Calculated properties

Formula	Symmetry	Theory	Total magnetic moment per atom [μB per atom]
In$_2$SbSe$_5$	C2/m, #12	r2SCAN+rVV10	0.0
intermetallic NiPd$_2$Ag	P4/mmm, #123	r²SCAN	0.3
Be$_2$(BO$_3$)(NO$_3$)	P1, #1	r2SCAN+rVV10	0.0
Ga2Sn2O5	P21/c	r2SCAN+rVV10	0.0